1. chalcostibite CuSbS2: the study of doping limits (r2SCAN+rVV10, against HSE06's band edges) Fermi-level limit for hole doping, measured upward from the top of the valence band -0.25 eV, n-type pinning energy below the CBM 0.63 eV
2. cubic ScRu2Sb (Fm-3m, #225), (331)-oriented surface: r2SCAN+rVV10 surface formation energy 2.39 J/m^2
3. monoclinic ordered NaCuMg0.5Zn0.5Te2 (Pm, #6): HSE06 with spin-orbit coupling theoretical band gap Eg 1.60 eV
4. orthorhombic MgTa2O4 (Pnnm, #58), (010)-oriented surface: r2SCAN VBM depth below vacuum 2.76 eV
5. orthorhombic B3As2P (Imm2, #44): r2SCAN net magnetic moment μ 0.00 μB/atom
6. Nd3Sc2Ga3O12 garnet: HSE06 (remark: 4f levels left out) theoretical band gap Eg 5.05 eV
7. Ca2MnAsN (P4/mmm): HSE06 theoretical band gap Eg 0.65 eV
8. alpha-GaF3: r2SCAN+rVV10 net magnetic moment μ 0.00 μB/atom
9. hexagonal Zr2BS (P6_3/mmc, #194), (10-10)-oriented surface: r2SCAN E_vac − EF 3.80 eV
10. orthorhombic LaNd2TaO7 (Cmcm, #63), ion: O, by: vacancy, directions: 1: HSE06 (on a learned potential's structures, which DFT didn't relax again where its forces were small, with any size correction from that potential's own relaxations, and in HSE06's lattice) (remark: here with no correction for the supercell's size) activation energy for oxygen migration by the vacancy mechanism along the most favourable path, calculated with HSE06 1.11 eV
11. Pt2ZrAl (P63/mmc), (10-16) surface: PBEsol surface formation energy 2.15 J/m^2
12. triclinic CuScTi11O24 (P-1, #2): r2SCAN+U shear modulus G 60 GPa, modulus of elasticity 162 GPa
13. orthorhombic NaCoMnO4 (Pmmn, #59): r2SCAN enthalpy of formation -1.84 eV/atom
14. trigonal PbHg2Sc3Hf3N5 (P3m1, #156), no spin: r2SCAN enthalpy of formation -1.51 eV/atom
15. K4Ti9Sb6Te6 (R-3m), (0001) surface: r2SCAN+rVV10 surface formation energy 0.28 J/m^2
16. triclinic Ti8Nb3SbO26 (P1, #1): HSE06 theoretical band gap Eg 3.65 eV